orthorhombic GeLaSn (space group Cmcm, orthorhombic)
functional: DFT (r2SCAN)
real part of the dielectric function at 633 nm: -6.8
optical dielectric constant (imaginary part, 633 nm): 18

monoclinic Mg8Ni2Pt (space group C2/m, monoclinic)
functional: DFT (r2SCAN)
EFG tensor eigenvalue Vzz for Ni: 1.34 ×10²¹ V/m²
nickel electric field gradient (EFG) asymmetry parameter: 0.17
magnitude of the Ni quadrupole coupling constant: 5.24 MHz
highest-frequency Ni NQR line: 2.63 MHz

tetragonal Ga2SnZr5 (space group I4/mcm, tetragonal)
functional: DFT (r2SCAN)
electronic density of states at the Fermi level N(EF): 0.68 per eV per atom

rhombohedral AgIr2Sn4 (space group R-3m, rhombohedral)
functional: DFT (r2SCAN)
theoretical energy gap including spin-orbit interaction: 0.00 eV